Within HSE06 hybrid DFT, a thin film exposing the (110) face of AuBi (approximately 10 Å thick, with Cu on the outermost Au sites) (remark: doubtful) is found to have an electronic density of states near the Fermi level (within about 0.2 eV) of 0.475 states/eV per atom.